DFT results

scalar-relativistic Hartree-Fock run on free pair of neutral niobium and thallium atoms, lowest state found, referenced to the free atoms (remark: not checked against measurements) finished: pair potential V(r) at r = 0.8 Å = 740.0 eV, pair potential V(r) at r = 0.9 Å = 452.7 eV, pair potential V(r) at r = 1 Å = 285.7 eV